Within PBEsol on HSE06 geometries, N substituting for O complexed with interstitial F in m-ZrO2 (charge -1, spin 1/2, on the O site with 3 Zr at a mean 2.09 Å, about C1 symmetry, nucleus: Zr with 7 O at 2.05 to 2.29 Å, 4.4 Å from the atom with the most spin) (remark: this charge is never the stable one) is found to have a quadrupole interaction constant eQV_zz/h for zirconium-91 of -28.9 MHz and a site spin magnetisation (Voronoi-cell integration) of 0.006 electrons.